First-principles data

Mg3Zn3S2Se2Te2 (space group P1) | B1WC (remark: doubtful: it includes the strain energy of another functional's geometry) | mixing enthalpy with respect to Cm Zn3SSeTe and Cm Mg3SSeTe 20.24 meV per atom